First-principles data

ZnInNO [Pmc21], neutral O vacancy, 32-atom cell / HSE06 hybrid DFT / calculated maximum gap around the Fermi energy 1.699 eV / calculated gap between the highest occupied and lowest unoccupied levels 1.699 eV
lithium indium tungstate [#15] / DD-r2SCANH / calculated maximum gap around the Fermi energy 5.654 eV / calculated gap between the highest occupied and lowest unoccupied levels 5.654 eV
Co1 O4 V1 [#12], Sn substitutional on vanadium, substituted fraction x = 1/6 / DD-r2SCANH / calculated maximum gap around the Fermi energy 1.847 eV / calculated gap between the highest occupied and lowest unoccupied levels 1.847 eV / net spin magnetisation per cell 1 μ_B / largest local magnetic moment (spin contribution) 0.662 μ_B
Au1 Ga5 Te8 [#5] / HSE06 hybrid DFT / calculated maximum gap around the Fermi energy 0.630 eV / calculated gap between the highest occupied and lowest unoccupied levels 0.630 eV
zinc tungstate [#13], La substitutional on W, substituted fraction x = 1/4 / HLE16 (remark: doubtful) / calculated maximum gap around the Fermi energy 1.119 eV
Ba3 Hf1 O9 Ti2 [#38] / HSE06 hybrid DFT / calculated maximum gap around the Fermi energy 4.057 eV / calculated gap between the highest occupied and lowest unoccupied levels 4.057 eV
GaAl3P2Sb2 [Amm2], In substituting for Ga, 1 in 4 / HSE06 hybrid DFT / calculated maximum gap around the Fermi energy 1.073 eV / calculated gap between the highest occupied and lowest unoccupied levels 1.073 eV
CuAlTe2 [I-42d], Ge substituting for Te, 1 in 16 / HSE06 hybrid DFT / calculated maximum gap around the Fermi energy 1.447 eV / calculated gap between the highest occupied and lowest unoccupied levels 0.095 eV [expt.: undoped CuAlTe2 (I-42d): band gap = 2.06 eV]